First-principles data

Crystal & Space group & Case & Method & Average nearest-neighbor distance ⟨d_NN⟩ [Å] & Height difference between the highest and lowest nuclei in the film [Å] & Shortest nearest-neighbor distance [Å] \\
\hline
(112̄0) Al1 Cl1 Cu1 N1 surface & P3m1, trigonal & thickness t = 6.5 Å & GGA-PBE & 1.958 & 6.388 & 1.777 \\